First-principles data

Q: What does DFT (r2SCAN) give for niobium replacing aluminum (NbAl) in rhombohedral AlLaO3 (remark: the spin is unsure)?
A: The local moment on the Nb atom (charge -1, in its PAW sphere) is 1.70 μB.